{"formula": "hexagonal W₂AlC", "sg": "P6₃/mmc, No. 194", "xc": "SevenNet-0 (machine-learned potential)", "formation energy [eV per atom]": -0.1}
{"formula": "trigonal CaLaPd₂As₂", "sg": "P-3m1, No. 164", "xc": "HSE", "remark": "doubtful: it includes the strain energy of another functional's geometry", "formation energy [eV per atom]": -1.3}
{"formula": "monoclinic La₂Nb₂O₇", "sg": "C2/m, No. 12", "xc": "r²SCAN", "formation energy [eV per atom]": -3.2}
{"formula": "tetragonal La₂CoAuC", "sg": "P4/mmm, No. 123", "xc": "MACE-MPA-0 (machine-learned potential)", "formation energy [eV per atom]": -0.5}
{"formula": "UBi2", "sg": "Pnma", "xc": "HSE", "remark": "doubtful: it includes the strain energy of another functional's geometry", "formation energy [eV per atom]": -0.5, "expt.": "UBi2 (P4/nmm): formation enthalpy -0.354 eV/atom (298 K)"}
{"formula": "tetragonal CuHg₂AlSe₄", "sg": "I-42m, No. 121", "xc": "GGA-PBEsol", "formation energy [eV per atom]": -0.4}
{"formula": "tetragonal V₂Sb", "sg": "I4/mmm, No. 139", "xc": "GGA-PBEsol", "formation energy [eV per atom]": -0.1}
{"formula": "tetragonal Ta₈Ru₃Zn", "sg": "P4/mmm, No. 123", "xc": "GGA-PBEsol", "formation energy [eV per atom]": -0.2}
{"formula": "CoPt2PdSi4", "sg": "Pm", "xc": "LDA", "formation energy [eV per atom]": -0.7}
{"formula": "triclinic C₂₆H₈I₂F₁₄N₂O₄", "sg": "P-1, No. 2", "xc": "SevenNet-l3i5+D3(BJ) (machine-learned potential)", "formation energy [eV per atom]": -0.7}
{"formula": "Co4Rh5Zn", "sg": "P4/mmm", "xc": "r²SCAN", "formation energy [eV per atom]": -0.1}
{"formula": "rhombohedral Mn₄GaSn₃", "sg": "R3, No. 146", "xc": "r²SCAN", "formation energy [eV per atom]": 0.1}
{"formula": "monoclinic HfZrVTe₆", "sg": "Cm, No. 8", "xc": "r²SCAN+rVV10", "formation energy [eV per atom]": -0.8}
{"formula": "orthorhombic Mn₅NiCo₆", "sg": "Cmmm, No. 65", "xc": "r²SCAN", "formation energy [eV per atom]": -0.1}
{"formula": "tetragonal HgZnO₂", "sg": "I4₁/amd, No. 141", "xc": "SevenNet-l3i5 (machine-learned potential)", "formation energy [eV per atom]": -0.7}
{"formula": "tetragonal Ta₄Ir", "sg": "I4/m, No. 87", "xc": "HSE", "formation energy [eV per atom]": -0.4}
{"formula": "orthorhombic Zr₂Si₃Ge", "sg": "Amm2, No. 38", "xc": "r²SCAN", "formation energy [eV per atom]": -0.6}
{"formula": "orthorhombic NaNCO", "sg": "Cmcm, No. 63", "xc": "RPA@r²SCAN", "formation energy [eV per atom]": -0.2}
{"formula": "hexagonal BaIrGa₂", "sg": "P6₃/mmc, No. 194", "xc": "r²SCAN", "formation energy [eV per atom]": -0.6}
{"formula": "tetragonal HfSiC₂", "sg": "P-4m2, No. 115", "xc": "RPA@r²SCAN", "formation energy [eV per atom]": 0.0}
{"formula": "cubic Fe₆In₂N", "sg": "Fm-3m, No. 225", "xc": "MACE-MPA-0 (machine-learned potential)", "formation energy [eV per atom]": 0.1}
{"formula": "V2CTe", "sg": "P63/mmc", "xc": "r²SCAN", "formation energy [eV per atom]": -0.3}
{"formula": "rhombohedral Ga₃AlPSb₃", "sg": "R3m, No. 160", "xc": "SevenNet-l3i5 (machine-learned potential)", "formation energy [eV per atom]": -0.2}
{"formula": "orthorhombic GeCSi₆", "sg": "Cmm2, No. 35", "xc": "OFR2", "remark": "doubtful: it includes the strain energy of another functional's geometry", "formation energy [eV per atom]": 0.3}